Simulation summary

According to DFT (r2SCAN), SnZrBa2O6 (P4/mmm) has an enthalpy of formation of -3.1 eV atom⁻¹.
At the DFT (PBEsol) level, WSiC2 (P3m1) shows an enthalpy of formation of 0.2 eV atom⁻¹.